At the r2SCAN meta-GGA level, tetragonal RuMgScY (space group P4mm, #99) shows a permittivity at 633 nm (ε1) of 1.0 and a permittivity at 633 nm (ε2) of 21.

According to r2SCAN meta-GGA, orthorhombic Pt₅PdY₂ (space group Pbam, #55) has a permittivity at 633 nm (ε1) of 17 and a permittivity at 633 nm (ε2) of 22.

At the r2SCAN meta-GGA level, orthorhombic In₃Au₂AgY₂Sr (space group Amm2, #38) shows a permittivity at 633 nm (ε1) of -6.4 and a permittivity at 633 nm (ε2) of 20.

At the r2SCAN meta-GGA level, La3Mg2Sn4 (space group C2/m) shows a permittivity at 633 nm (ε1) of 7.8 and a permittivity at 633 nm (ε2) of 19.

According to r2SCAN meta-GGA, monoclinic Al₂Au₂Cu₅ (space group C2/m, #12) has a permittivity at 633 nm (ε1) of -14 and a permittivity at 633 nm (ε2) of 14.

According to r2SCAN meta-GGA, LaAgAl4 (space group C2/m) has a permittivity at 633 nm (ε1) of -8.6 and a permittivity at 633 nm (ε2) of 30.

At the r2SCAN meta-GGA level, stage-1 CsC₈ shows a permittivity at 633 nm (ε1) of -1.3 and a permittivity at 633 nm (ε2) of 0.77.

At the r2SCAN meta-GGA level, orthorhombic Al₆ZnAu₂ (space group Immm, #71) shows a permittivity at 633 nm (ε1) of 4.9 and a permittivity at 633 nm (ε2) of 7.4.